HfAuAl intermetallic (F-43m, No. 216) by OFR2 => directional harmonic mean hole mass ⟨1/mh*⟩⁻¹ 1.033 m₀
Sn3SSe5 (P3m1, No. 156) by optB88-vdW => directional harmonic mean hole mass ⟨1/mh*⟩⁻¹ 0.690 m₀